DFT results

Task: estimate the HSE06 on r2SCAN+rVV10 geometries result for tetragonal Hf<sub>0.75</sub>Zr<sub>0.25</sub>O<sub>2</sub> (P42/nmc) whose O sites are 6.25% vacant, uncompensated (zero pressure, one Hf<sub>24</sub>Zr<sub>8</sub>O<sub>60</sub> SQS) (remark: the same calculation in r2SCAN+rVV10 missed its lab check).
Answer: energy relative to the polar Pca21 phase 47.0 meV per formula unit

Q: What does r2SCAN+rVV10 give for non-polar orthorhombic (Pbcn) HfO2 with Y on 12.5% of the cation sites and Mo on 6.25% of the cation sites (stress-free, one quasi-random Hf26Y4Mo2O64 cell) (remark: not checked against measurements)?
A: The energy relative to the polar Pca21 phase is 59.7 meV per formula unit.

Task: estimate the r2SCAN+rVV10 result for monoclinic (P21/c) ZrO<sub>2</sub> with N on 3.12% of the anion sites and F on 3.12% of the anion sites (supercell of Zr<sub>32</sub>O<sub>60</sub>N<sub>2</sub>F<sub>2</sub>, σ<sub>ij</sub> = 0 for all components) (remark: not checked against measurements).
Answer: energy relative to the polar Pca21 phase -40.8 meV per formula unit

Task: estimate the LDA result for antipolar orthorhombic (Pbca) Hf0.5Zr0.5O2 with Ta on 12.5% of the cation sites and N on 6.25% of the anion sites (stress-free, one quasi-random Hf14Zr14Ta4O60N4 cell) (remark: not checked against measurements).
Answer: energy relative to the polar Pca21 phase -9.0 meV per formula unit

Task: estimate the PBEsol result for tetragonal (P42/nmc) HfO2 with N on 1.56% of the anion sites and F on 1.56% of the anion sites (stress-free, Hf32O62NF cell) (remark: the same calculation in r2SCAN+rVV10 missed its lab check; the tetragonal cell has distorted in this method).
Answer: energy relative to the polar Pca21 phase 69.8 meV per formula unit

Task: estimate the PBEsol result for P21/c ZrO<sub>2</sub> with 6.25% of the cations replaced by Mg and 6.25% by W (zero pressure, one Zr<sub>28</sub>Mg<sub>2</sub>W<sub>2</sub>O<sub>64</sub> SQS) (remark: not checked against measurements).
Answer: energy relative to the polar Pca21 phase -46.2 meV per formula unit

Task: estimate the LDA result for monoclinic (P21/c) HfO2 with La on 12.5% of the cation sites, Si on 6.25% of the cation sites and compensating vacancies on 3.12% of the O sites (stress-free, one quasi-random Hf26La4Si2O62 cell) (remark: not checked against measurements; a more distorted form of the stress-free monoclinic phase is lower).
Answer: energy relative to the polar Pca21 phase 15.4 meV per formula unit

Q: What does HSE06 on r2SCAN+rVV10 geometries give for monoclinic (P21/c) HfO2 with Sc on 6.25% of the cation sites and P on 6.25% of the cation sites (stress-free, one quasi-random Hf28Sc2P2O64 cell) (remark: not checked against measurements)?
A: The energy relative to the polar Pca21 phase is -88.2 meV per formula unit.

Task: estimate the PBEsol result for tetragonal (P42/nmc) HfO2 with La on 12.5% of the cation sites and compensating vacancies on 3.12% of the O sites, with the dopants filling adjacent cation planes in turn, normal to the polar phase's b axis (stress-free, Hf28La4O62 cell) (remark: the same calculation in r2SCAN+rVV10 missed its lab check; the tetragonal cell is distorted, and is tetragonal only on average).
Answer: energy relative to the polar Pca21 phase -11.3 meV per formula unit

Task: estimate the r2SCAN result for non-polar orthorhombic (Pbcn) Hf0.5Zr0.5O2 with Ba on 3.12% of the cation sites and Ta on 6.25% of the cation sites (stress-free, one quasi-random Zr15Hf14Ta2BaO64 cell) (remark: not checked against measurements).
Answer: energy relative to the polar Pca21 phase 27.4 meV per formula unit

Q: What does r2SCAN give for Eu-doped tetragonal (P42/nmc) HfO<sub>2</sub> with Eu on 6.25% of cation sites and compensating vacancies on 1.56% of O sites (zero pressure, one Hf<sub>30</sub>Eu<sub>2</sub>O<sub>63</sub> SQS) (remark: the same calculation in r2SCAN+rVV10 missed its lab check; the tetragonal cell is distorted, and is tetragonal only on average)?
A: The energy relative to the polar Pca21 phase is 32.0 meV per formula unit.

Task: estimate the LDA result for tetragonal (P42/nmc) Hf0.75Zr0.25O2 with Sr on 3.12% of the cation sites and compensating vacancies on 1.56% of the O sites (stress-free, one quasi-random Hf23Zr8SrO63 cell) (remark: the same calculation in r2SCAN+rVV10 missed its lab check; the tetragonal cell is distorted, and is tetragonal only on average).
Answer: energy relative to the polar Pca21 phase 21.9 meV per formula unit